Simulation summary

PBE+D3(BJ) gives Li4Zn4As3P (P-43m) (remark: doubtful: it includes the strain energy of another functional's geometry) an energy of mixing from LiZnP and LiZnAs in the F-43m structure of 3.244 meV/atom. HSE06 hybrid DFT gives Li2Zn2AsP (P-4m2, No. 115) (remark: doubtful: it includes the strain energy of another functional's geometry) an energy of mixing from LiZnP and LiZnAs in the F-43m structure of 4.451 meV/atom.